[DFT-PBEsol] Cu2GaAlO4 (space group No. 164), +1.2% (10-10) biaxial strain: energy relative to the unstrained cell = 4.015 meV/atom, mean in-plane stress, positive in tension = 5.029 GPa
[PET-OMAD-S (machine-learned potential)] B2 ruthenium aluminide (space group No. 221), [111] axis strained uniaxially by +2%: energy relative to the unstrained cell = 4.790 meV/atom, uniaxial stress, positive in tension = 5.649 GPa
[DFT-r2SCAN] Al2NP (space group No. 156), -2.25% (10-10) biaxial strain: energy relative to the unstrained cell = 12.89 meV/atom, mean in-plane stress, positive in tension = -6.202 GPa
[MACE-MPA-0 (machine-learned potential)] LaCeCu2Sn2 (space group No. 164), +3% (11-20) biaxial strain: energy relative to the unstrained cell = 13.99 meV/atom, mean in-plane stress, positive in tension = 2.903 GPa
[MACE-MPA-0+D3(BJ) (machine-learned potential)] HfSeTe (space group No. 10), [100] axis strained uniaxially by +2.4%: energy relative to the unstrained cell = 1.573 meV/atom, uniaxial stress, positive in tension = 0.752 GPa
[DFT-PBE] WMoO6 (space group No. 38), +1% (001) biaxial strain: energy relative to the unstrained cell = 2.383 meV/atom, mean in-plane stress, positive in tension = 2.646 GPa
[MACE-MPA-0 (machine-learned potential)] PtPd3Ge4 (space group No. 6), (001) in-plane biaxial strain of -3%, no out-of-plane cell relaxation: energy relative to the unstrained cell = 27.98 meV/atom, mean in-plane stress, positive in tension = -9.846 GPa
[PET-OMAD-S (machine-learned potential)] Ag3Sb (space group Pmm2), +1% biaxial strain in the (001) plane, other dimensions held: energy relative to the unstrained cell = 2.141 meV/atom, mean in-plane stress, positive in tension = 1.765 GPa